DFT results

Task: estimate the AM05 result for magnesium cadmium zinc oxide (Mg2CdZnO4) (Pm, No. 6) (+3.38% shear strain between [001] and [010]) (remark: doubtful).
Answer: hole mass (harmonic mean over directions) 0.723 m_e

Task: estimate the PBE+U result for strontium chromium manganese oxide (SrCrMnO4) (Pmmn, No. 59).
Answer: largest spin moment on one atom 3.850 μB

Task: estimate the PET-OMat-S+D3(BJ) (machine-learned potential) result for Sr2CaGa3Si3H3 (R3).
Answer: lowest optical phonon at the zone centre (negative if imaginary) 99.35 cm⁻¹

Task: estimate the PET-MAD-S 1.6 (machine-learned potential) result for Ga2NP (P3m1).
Answer: formation energy -0.3 eV per atom

Q: What does DFT-LDA give for Ge2Y2Te5 (P-3m1, No. 164) (-1% uniaxial strain along [1-100])?
A: The calculated band gap is 0.9 eV.

Q: What does DFT (PBEsol) give for perovskite KZnF3 (Pm-3m) (-1% uniaxial strain along [001])?
A: The density is 4.030 g/cm³, the mean distance to the nearest neighbour is 2.189 Å, the shortest distance from F to its first shell of neighbours is 2.009 Å, the longest distance from F to its first shell of neighbours is 2.035 Å and the mean transverse strain is 0.279 %.
When unstrained KZnF3 (perovskite, Pm-3m) is measured, the density is 4.02 g/cm³.

Task: estimate the PET-OMat-S (machine-learned potential) result for intermetallic YHf2Ta (Pmm2, No. 25) (remark: without LO-TO splitting).
Answer: highest zone-center phonon frequency 137 cm⁻¹

Q: What does DFT (PBE) give for rutile-type SiO2 (remark: doubtful: it includes the strain energy of another functional's geometry)?
A: The energy relative to the Ima2 structure is 193.6 meV/atom.

Q: What does PET-OMAD-S (machine-learned potential) give for VHfCN (R3m, No. 160)?
A: The shear modulus (Hill average) is 167.3 GPa, the Young's modulus (Hill average) is 415.2 GPa, the elastic constant C11 is 485.6 GPa, the elastic constant C12 is 156.8 GPa, the elastic constant C13 is 163.7 GPa and the elastic constant C33 is 466.2 GPa.

Q: What does HSE03 give for lead hafnium titanium oxide (Pb2HfTiO6) (I4mm, No. 107)?
A: The calculated band gap is 3.2 eV.

Q: What does PET-OMAD-S+D3(BJ) (machine-learned potential) give for B2NP (Cmm2, No. 35) (at 4.5 GPa)?
A: The lowest optical phonon at the zone centre (negative if imaginary) is -83.06 cm⁻¹.

Q: What does DFT (PBEsol) give for sodium lithium tantalum oxide (NaLiTa2O6) (R32, No. 155)?
A: The lattice constant a is 5.356 Å, the lattice constant c is 13.62 Å, the density is 7.178 g/cm³ and the mean distance to the nearest neighbour is 2.020 Å.